First-principles data

According to DFT (PBEsol), Cu3AgZn (C2/c) has a calculated VBM–CBM gap of 0.00 eV.

At the hybrid DFT (HSE06) level, Li6TaBiO8 (Fmm2) (uniaxially strained by -1% along [010]) shows a V/N of 9.7 A^3/atom.

According to PBEsol+DMFT, Fe5Ge (P-3m1) ((11-20) biaxial strain, ε∥ = +1%, ε⊥ = 0) has a long-time d-shell moment in the paramagnet (maximum over sites) of 2.285 μB and a largest equal-time local magnetic moment of any d shell of 2.582 μB.

At the DFT (r2SCAN) level, Na5NpO6 (C2/m) (+1.5% biaxial strain in the (100) plane) shows a static εr of 12.8.

According to hybrid DFT (HSE06), RhSnTe (P21/c) has a formation energy per atom of -0.69 eV atom⁻¹.

According to PET-OMat-S (machine-learned potential), In2NP (Cm) has a V/N of 20.8 A^3/atom.

According to DFT (PBEsol), NbMo (C2/m) has a formation energy per atom of -0.11 eV atom⁻¹.

According to DFT (LDA), SnBr2I2 (C2/c) (at p = 1 GPa) has a calculated smallest direct gap of 1.772 eV.